Simulation summary

With HSE06, we obtain for the (11-20) surface plane of RbNiBr₃ (rubidium nickel tribromide) [#194] (10.9-Å-thick slab) (remark: not the ground state) a calculated bandgap energy of 2.94 eV.

Calculations on Nb₄Co₃ [#191] with PBEsol yield a calculated bandgap energy of 0.00 eV.

Calculations on the (11-20) LiSnBr₃ surface [#161] (14.4-Å-thick slab) with HSE06 yield a calculated bandgap energy of 3.45 eV.

With r²SCAN+rVV10, we obtain for the (1 1 0) Hf₃TaFe₄ surface [#123] (10.9-Å-thick slab) a calculated bandgap energy of 0.00 eV.